| formula | symmetry | case | theory | remark | result |
|---|---|---|---|---|---|
| beryllium nitride (Be3N2) | - | (10-10) thin film, about 7 Å thick, with Mn for the outermost Be | HSE06 hybrid DFT | doubtful: the result may owe much to the strain of another method's geometry | ionization energy 3.41 eV |
| Ba2Au3AgGa4 | C222 | Ca substituting for Ba, 1 in 6 | HSE06 hybrid DFT | - | substitution energy 0.16 eV |
| hexagonal gadolinium oxide(11-20) | - | 5.6 Å film | EV93 | - | largest spin moment on one atom 6.746 μB |
| D022 vanadium trialuminide | - | Pt_Al (site 1 of 2), 1 in 27 | rSCAN | doubtful: it includes the strain energy of another functional's geometry | substitution energy -0.05 eV |